formula & symmetry & system & method & result & observed \\
\hline
hexagonal Mn3Cu4Ge2 & P-62m, No. 189 & (10-10) face, 6.0 Å film & HSE06 hybrid DFT & net spin moment 1.43 Bohr magnetons per atom & - \\
AlB2-type CrB2 & - & (11-20) face, 4.4 Å film & r2SCAN+rVV10 & DOS near EF (about ±0.2 eV) 0.334 states/eV per atom; spin polarisation in the vicinity of the Fermi level -10.61 %; maximum local spin moment 1.207 μ_B & - \\
tetragonal ScAg4 & I4/m, No. 87 & silver-site lead, 6.25% Pb & r2SCAN meta-GGA & DOS near EF (about ±0.4 eV) 0.338 states/eV per atom & - \\
Nb & Im-3m & - & HSE06 hybrid DFT & theoretical energy gap 0.00 eV & band gap = 0 eV (a metal, no gap) \\
cubic V2MoCo & Fm-3m, No. 225 & vanadium-site titanium, 1 in 16 & DFT (PBEsol) & DOS near EF (about ±0.4 eV) 1.066 states/eV per atom; spin polarisation in the vicinity of the Fermi level 20.46 %; maximum local spin moment 0.765 μ_B & - \\
hexagonal Ta2Ni3Zn & P63/mmc, No. 194 & (10-10) face, 4.2 Å film & r2SCAN meta-GGA & DOS near EF (about ±0.2 eV) 0.935 states/eV per atom & - \\
ScAlN2 & P3m1 & (11-20) surface, 8.3 Å film & HSE06 hybrid DFT & valence band maximum below the vacuum level 5.08 eV & - \\
Cs2CrF6 & - & (110) film, about 13 Å thick, with Br for the outermost F & r2SCAN meta-GGA & DOS near EF (about ±0.2 eV) 0.369 states/eV per atom; spin polarisation in the vicinity of the Fermi level 83.12 %; maximum local spin moment 2.218 μ_B & - \\